| formula | space group | system | theory | result |
|---|---|---|---|---|
| Ba3In2O6 | I4/mmm | - | HSE06 (on a learned potential's structures, which DFT didn't relax again where its forces were small, with any size correction from that potential's own relaxations, and in HSE06's lattice) | HSE06 migration barrier of interstitial Cu along the lowest-energy path 0.261 eV |
| anorpiment (As2S3) | P-1 | P on S's site | the study of a defect (r2SCAN+rVV10, against HSE06's band edges) | ΔHf of the defect at EF = E_VBM + Eg/2 in its most favorable growth limit 1.76 eV |
| SrSb2F12 | P-4m2 | - | HSE06+D3 | theoretical Eg (direct) 7.71 eV; theoretical Eg^SOC 7.67 eV; density 3.65 g/cm³; decomposition energy (negative if stable) 52 meV atom⁻¹ |
| monoclinic As₂Se₆S | C2/m | - | r2SCAN+D4 | G 18 GPa; modulus of elasticity 47 GPa |
| GdInO3 | P63cm | - | r²SCAN | incompressibility 154 GPa |
| orthorhombic Sm₃GaO₆ | Cmc2₁ | - | r²SCAN | electron polaron level below the CBM 2.14 eV; self-trapping energy EST for electrons 0.41 eV |
| rhombohedral Tl₄CaCl₆ | R-3c | - | r2SCAN+rVV10 | G 10 GPa; modulus of elasticity 26 GPa |
| hexagonal BaMo₃Se₃ | P6₃/m | (10-10) surface plane | RPBE | RPBE molecular adsorption energy of CO₂ -0.93 eV |
| trigonal Li₃LaSb₂ | P-3m1 | - | r²SCAN | net magnetic moment μ 0.00 μ_B/atom |
| tetragonal In₂AlAs₃ | I-4m2 | - | the study of doping limits (r2SCAN+rVV10, against HSE06's band edges) | n-type Fermi-level limit below EC -0.67 eV; E_pin(p-type) − E_VBM -0.44 eV |
| monoclinic Ag₃AsSe₄ | P2₁ | spin polarisation off | r2SCAN+rVV10 | density 6.18 g/cm³; cohesion energy 3.00 eV/atom |
| Zr2Ir | I4/mcm | - | r²SCAN | ΔEf -0.73 eV/atom |
| rhombohedral MnFe₆Ga₆ | R-3m | - | r²SCAN | net magnetic moment μ 1.48 μ_B/atom |
| tetragonal B₂CS | I-42d | - | r²SCAN | ΔEf -0.23 eV/atom |
| tetragonal La₂Mn₃ZnGe₄ | P-4m2 | - | r²SCAN | G 55 GPa; modulus of elasticity 134 GPa |
| langasite-type Ba₃Zn₃(TeO₆)(PO₄)₂ | - | - | r²SCAN | ΔEf -2.43 eV/atom |
| Fe5Al2Si | I4/mmm | - | r²SCAN | atomic volume 12.2 A^3/atom |
| monoclinic In₇CrV₈O₃₂ | C2/m | - | r²SCAN | density 4.62 g/cm³; decomposition energy (negative if stable) 4 meV atom⁻¹; cohesion energy 5.40 eV/atom |
| orthorhombic KHo₂CuSe₄ | Cmcm | - | r²SCAN | G 29 GPa; modulus of elasticity 74 GPa |
| monoclinic ordered CdSnAs₀.₅P₁.₅ | C2 | - | r2SCAN+rVV10 | ΔEf -0.17 eV/atom |
| rhombohedral Hf₄TaC₅ | R-3m | - | r²SCAN | net magnetic moment μ 0.00 μ_B/atom |
| rhombohedral ordered ZnSe₀.₇₅S₀.₂₅ | R3m | - | r2SCAN+rVV10 | atomic volume 21.7 A^3/atom |
| orthorhombic SrIn₂Te₂Se₂ | Cccm | Sn_{In} defect | the study of a defect in HSE06 (with r2SCAN+rVV10's lattice and size correction) | HSE06 donor charge transition level below the conduction band minimum 0.68 eV; HSE06 acceptor ionisation energy of the defect, measured from the top of the valence band 1.54 eV; distance of the deepest charge transition level from the closer band edge, calculated with HSE06 0.68 eV |
| tetragonal Ti₄CN₃ | I4/mmm | (100) surface plane | r²SCAN | E_surf 1.61 J m-2 |